* Rb4EuCl6 (rubidium europium chloride) (R-3c, rhombohedral): PBE+U highest spin magnetic moment among all atomic sites 6.740 μB
* Ni4W3MoO16 (C2): r2SCAN meta-GGA highest spin magnetic moment among all atomic sites 1.680 μB
* YMn2O4 (yttrium manganese oxide) (C2/c, monoclinic): GGA-PBE (remark: not the ground state) highest spin magnetic moment among all atomic sites 4.388 μB
* CdMnTi2O6 (cadmium manganese titanium oxide) (R-3, rhombohedral), R-3 order with 100% unlike pairs: PBE+rVV10L+U highest spin magnetic moment among all atomic sites 4.595 μB
* BaSrMn2O6 (P-6m2), spins ferromagnetic: SCAN highest spin magnetic moment among all atomic sites 2.718 μB
* CdMnTe2 (Cm), +0.75% biaxial strain in the (001) plane: PBEsol0 highest spin magnetic moment among all atomic sites 4.430 μB
* Gd3Zn4Ge4 (gadolinium zinc germanide) (Immm, orthorhombic): PBE+U highest spin magnetic moment among all atomic sites 6.970 μB
* MnP2GeSe6, free-standing 2D crystal: DFT-LDA highest spin magnetic moment among all atomic sites 4.515 μB